According to r²SCAN+rVV10//rev-vdW-DF2, the reaction Al(CH3)2Cl* → Al(CH3)Cl* + CH3* on Al/Sc-terminated Al3Sc(111) (remark: this method puts whole depositions too far uphill) has a reaction energy E_rxn, non-interacting separate adsorbates of -0.20 eV.

According to LAK on r²SCAN geometries, a Ga atom (with a share of the trapped electrons; neighbours O at 1.87, 1.91 and 1.92 Å; nearest metal In at 2.66 Å; 1.61 Å from the defect) at an O vacancy (charge 0; the missing O was bonded to 3 In and 1 Ga; nearest metals Ga at 1.6 Å, In at 1.8 Å, In at 2.4 Å, In at 2.7 Å and In at 3.4 Å) in amorphous In-Ga-Zn oxide (In:Ga:Zn = 3:1:1) (remark: such values missed their lab check; a learned potential made the glass) has a ⁷¹Ga quadrupolar coupling constant C_Q of -18.6 MHz and a η (EFG) of 0.67.